Simulation summary

Compound	Space group	System	Functional	Mean isomer shift δ (vs. ¹⁸⁹Ir source) [mm/s]
GdOs2	P63/mmc	189Os Mössbauer parameters	r2SCAN	-1.40